Simulation summary

Q: What does r²SCAN give for heavily thallium-doped AlN (P63mc, 2.78% of the aluminum replaced, 1.3×10²¹ dopant atoms/cm³) (without spin-orbit coupling, periodic arrangement of neutral dopant atoms, undoped bulk r2SCAN cell dimensions) (remark: not checked against measurements)?
A: The energy shift of the top of the valence band on doping, with the cores of the host atoms lined up is 0.041 eV, the unfolded weight at the valence band edge Ev is 83 %, the percentage contribution of thallium to the valence band maximum (VBM) is 3.5 %, the CBM energy of the doped crystal relative to the pristine CBM, after alignment at the host cores is -0.772 eV, the retained spectral weight at the conduction band minimum (CBM) is 54 % and the percentage contribution of thallium to the conduction band minimum (CBM) is 31 %.

Q: What does TASK on r²SCAN geometries give for rutile GeO2 (P42/mnm) doped with Sb on 2.08% of the Ge sites (7.5×10²⁰ cm⁻³) (without spin-orbit coupling, periodic arrangement of neutral dopant atoms, undoped bulk r2SCAN cell dimensions) (remark: not checked against measurements)?
A: The energy shift of the top of the valence band on doping, with the cores of the host atoms lined up is -0.035 eV, the unfolded weight at the valence band edge Ev is 99 %, the percentage contribution of antimony to the valence band maximum (VBM) is 0.0 %, the CBM energy of the doped crystal relative to the pristine CBM, after alignment at the host cores is -0.093 eV, the retained spectral weight at the conduction band minimum (CBM) is 98 % and the percentage contribution of antimony to the conduction band minimum (CBM) is 4.0 %.

Q: What does TASK on r²SCAN geometries give for Zn2SnO4 (P4122) with W on 6.25% of the Zn sites (1.5×10²¹ cm⁻³) (periodic array of neutral dopants, site beside 6 O, at the undoped r2SCAN lattice, site symmetry 2, no spin-orbit coupling) (remark: not checked against measurements)?
A: The energy shift of the top of the valence band on doping, with the cores of the host atoms lined up is -0.096 eV, the unfolded weight at the valence band edge Ev is 85 %, the percentage contribution of tungsten to the valence band maximum (VBM) is 0.3 %, the valence band edge spin splitting (minority minus majority) is 0.020 eV, the CBM energy of the doped crystal relative to the pristine CBM, after alignment at the host cores is -0.064 eV and the retained spectral weight at the conduction band minimum (CBM) is 84 %.

Q: What does r²SCAN give for germanium-doped cubic SrTiO3 (space group Pm-3m), 6.25% Ti-site substitution, 1.0×10²¹ cm⁻³ (without spin-orbit coupling, periodic arrangement of neutral dopant atoms, undoped bulk r2SCAN cell dimensions) (remark: not checked against measurements)?
A: The energy shift of the top of the valence band on doping, with the cores of the host atoms lined up is 0.013 eV, the unfolded weight at the valence band edge Ev is 100 %, the percentage contribution of germanium to the valence band maximum (VBM) is 0.0 %, the CBM energy of the doped crystal relative to the pristine CBM, after alignment at the host cores is 0.044 eV, the retained spectral weight at the conduction band minimum (CBM) is 82 % and the percentage contribution of germanium to the conduction band minimum (CBM) is 0.0 %.